First-principles data

| Crystal | Space group | Theory | Result |
|---|---|---|---|
| Rb2LiCoF6 | Fm-3m, No. 225 | r2SCAN+U | F2 release energy 4.26 eV per molecule; first-step weight loss due to F2 release 5.4 % |
| LiNi3F12 | P1 | r2SCAN+U | theoretical direct band gap 0.58 eV |
| Mn2CuGa | F-43m, No. 216 | r2SCAN+rVV10 | theoretical band gap 0.00 eV |
| ScRh3Si7 | R-3c, No. 167 | r2SCAN meta-GGA | formation energy per atom -0.66 eV/atom |